Computed values

Within PBEsol, Pb5STe3Se (No. 44) (remark: doubtful: the cell and its end members may not have kept one structure) is found to have an energy relative to the composition-weighted average of Pb5SSe4 and Pb5STe4 in their Immm forms of 12.59 meV/atom. Within GFN1-xTB (tight binding), Pb5STe2Se2 (No. 44) (remark: doubtful: the cell and its end members may not have kept one structure) is found to have an energy relative to the composition-weighted average of Pb5SSe4 and Pb5STe4 in their Immm forms of 18.15 meV/atom.